{"compound": "TaCo5Al4", "space_group": "P4/mmm", "system": "at 3 GPa", "method": "OFR2", "density of states within about 0.2 eV of the Fermi level [states/eV per atom]": 0.372}
{"compound": "gadolinium copper oxide (Gd2CuO4)", "space_group": "#139", "method": "PBEsol", "density of states within about 0.2 eV of the Fermi level [states/eV per atom]": 0.111, "spin polarisation near the Fermi level [%]": 11.45, "largest spin moment on one atom [μB]": 6.772}